Calculated properties

Task: estimate the DFT-PBEsol result for In2YNaBr6 (space group R3).
Answer: minimum optical phonon frequency ω_min at the Γ point (imaginary modes negative) 38.78 1/cm, ε∞ (isotropic average) 4.108, directionally averaged long-wavelength refractive index 2.027 and birefringence Δn (ne − no) -0.051